Calculated properties

Crystal; System; Method; Remark; Result
decomposition step of surface-bound cyclic CH(SiH3)CHCHCHCH to cyclic CH(SiH2)CHCHCHCH plus adsorbed H on Si/Ti-terminated Ti5Si3(0001); -; r2SCAN+rVV10//rev-vdW-DF2; "not checked against measurements; run without spin, with rev-vdW-DF2's change with spin added; the program warned about an electronic state"; reaction energy (each species adsorbed separately) -1.37 eV
gas-phase dissociative electron attachment e⁻ + LaCl2(OiPr) → LaCl2⁻ + OiPr; -; CCSD(T)//ωB97X-D3(BJ); not checked against measurements; thermochemical threshold energy at 0 K 3.72 eV
AlN; yttrium–scandium complex (Y(Al)–Sc(Al)), charge -1, spin 1/2, about C1 symmetry, nucleus: N with 4 Al at 1.87 to 1.93 Å, 3.62 Å from the atom with the most spin; DD-PBE0 on HSE06 geometries; the sign means little, as η is near 1; quadrupole coupling eQVzz/h of ¹⁴N 0.13 MHz
α-cristobalite SiO2(101) with 4.9 Q³ silanols/nm²; "C atom (in C4H12NO3Si; bonded to 3 H and N; one of 2 alike) of the adsorbed product of the step O-SiMe2(NMe2)* + O3 → O-SiMe(NMe2)(OOOMe)* (earlier: SiMe2(NMe2)2 binds at O-H and loses NMe2 as HNMe2), coverage 0.61 per nm²"; r2SCAN on r2SCAN+rVV10 geometries; the product may have lower forms; "Bader charge of C (ground state) 0.31 e; Bader charge of C (with the core hole, counting its charge) -0.78 e; adsorbate's gain of Bader electrons with the core hole (which overstates the charge transfer) 0.07; range of the initial-state C 1s shifts over the like atoms (highest less lowest) 0.28 eV"
initially clean buckled-dimer Si(100)-p(2×2) with 13.5 F atoms added per nm²; one impact of a neutral 25 eV H atom, incident along the normal, aimed at a point 0.1 Å from the highest Si atom, on a line that passes 1.30 Å from F 0.8 Å above the top and 1.50 Å from F 0.6 Å above the top, slab at 0 K, depths below the host's highest atom, negative above it; r2SCAN molecular dynamics; "the pseudopotentials make the closest collision's repulsion too low; one trajectory, not a mean"; "depth of the projectile (at 0.1 fs) -3.34 Å; depth of the projectile (at 1 fs) -2.71 Å; depth of the projectile (at 2 fs) -2.08 Å; depth of the projectile (at 2.9 fs) -1.45 Å; depth of the projectile (at 4 fs) -0.80 Å; depth of the projectile (at 4.5 fs) -0.69 Å"
tungsten thermal ALD on the W(110) surface by alternating WF6 and (CH3)3CNH2 pulses; doses: 10 Pa for 2 s then 100 Pa for 10 s, with 5 s purges; a mean-field microkinetic model on r2SCAN+rVV10//rev-vdW-DF2 (worse than guessing on published processes); "this model missed its lab check; no growth of W; that may be false, as this functional puts deposition too far uphill"; "net W growth per cycle (100 °C) 0.00 atoms/nm²; net W growth per cycle (200 °C) 0.00 atoms/nm²"
Ga on Hf's site near the interface of amorphous HfO2 on amorphous InGaZn4O7; 2.1 Å into the amorphous HfO2 from interface 2, at a site bonded to 8 O, Fermi level at the VBM of amorphous InGaZn4O7, against α-Ga and hcp Hf; HSE06; "one site in one model; a hybrid's energy for a metal is a doubtful reference; not checked against measurements"; "formation energy (charge +2) 3.72 eV; formation energy (charge +1) 4.85 eV; formation energy (charge 0) 7.30 eV; formation energy (charge -1) 8.60 eV"
amorphous oxide with a metal composition of In:Ga:Zn = 2:1:2; "O atom (bonded to 3 In; 2.85 Å from the defect) at an O vacancy holding one H (charge -1; as H on metal; the missing O was bonded to 3 In and 1 Ga; nearest metals Ga at 1.8 Å, In at 2.2 Å, In at 2.4 Å, In at 2.5 Å and Ga at 3.4 Å)"; r2SCAN; "not checked against measurements; a learned potential made the glass; it may ionize in a larger cell; metals trap two of the electrons, and in HSE06 such forms are almost never as stable as charge +1; without the cell's charged background, about 0.2 eV higher per unit of positive charge; with the core hole its sign may differ"; "initial-state O 1s binding-energy shift (relative to its element's mean in the defect-free film) -0.82 eV; initial-state O 1s binding-energy shift (relative to the same atom without the defect) -0.07 eV"
In-Ga-O in the amorphous phase (In:Ga at. ratio 3:1); O atom (bonded to 4 In at 2.12 to 2.29 Å), defect-free, quenched sample 7; r2SCAN with semicore states; "such values missed their lab check; a learned potential made the glass"; quadrupole coupling C_Q of ¹⁷O -1.75 MHz
reaction Rh(MeCp)(chd)* → Rh(cyclo[CH2CHCHCHCHCH])(MeCp)* + H* on Rh(111) precovered with 10.2 H per nm²; 1.57 nm² cell, chd: 1,3-cyclohexadiene; harmonic transition-state theory on RPBE//rev-vdW-DF2; "any barrier to entering the layer is left out; may be too fast, as any rise to the separated fragments isn't counted"; log10 of the reaction probability per collision from the gas (300 °C, if the layer doesn't block it) -15.3
GaSe-type GaTe in a parallel bilayer, interlayer slip from the AbbA BccB to the AbbA CaaC stacking; sites lettered from the bottom, anions in capitals; optB86b-vdW; "the same calculation in r2SCAN+rVV10 missed its lab check; sensitive to the choice of valence shells"; width of a shear domain wall (Frenkel-Kontorova model) 3.79 nm
Ge adatom on Re(0001); -; transition-state theory on RPBE with r2SCAN+rVV10's prefactor; "the same calculation in r2SCAN+rVV10 missed its lab check on barriers; only a scale, as the barrier is under 3 kT"; rate per path of hopping in the easiest direction (400 °C) 1.5e+11 s⁻¹